Rh(hfac)(ads) → Rh(CF3C(O)CC(CF3)O)(ads) + H(ads) on Rh(100) (hfac: hexafluoroacetylacetonate) was studied in harmonic transition-state theory on RPBE//rev-vdW-DF2 (remark: a bond is so stretched that an adsorbate may be little more than its pieces; the barrier may be far too high, as the path may not begin at the reactant's lowest pose), where its log10 k_fwd (s⁻¹) at 200 °C equals 6.6, its log10 k_fwd (s⁻¹) at 300 °C equals 7.7 and its log10 k_fwd (s⁻¹) at 400 °C equals 8.5. the surface reaction CH3OH_ads → CH2OH_ads + H_ads on Ir(111) with 7.8 × 10¹⁴ cm⁻² of preadsorbed Cl (slab cell with a surface area of 1.03 nm²) was studied in harmonic transition-state theory on r2SCAN+rVV10//rev-vdW-DF2 (remark: the same calculation in rev-vdW-DF2 missed its lab check on clean surfaces' barriers; the layer rearranges into a higher form than its reference, and a lower one may exist; the barrier may be too high, as the path starts above the reactants' lowest state; the search may have missed a lower arrangement of the layer), where its log10 k_fwd (s⁻¹) at 200 °C equals 2.1, its log10 k_fwd (s⁻¹) at 300 °C equals 4.0, its log10 k_fwd (s⁻¹) at 400 °C equals 5.4 and its log₁₀(k_−1/s⁻¹), reverse step, per site with θ = 1 for each reacting adsorbate, T = 300 °C equals 9.1.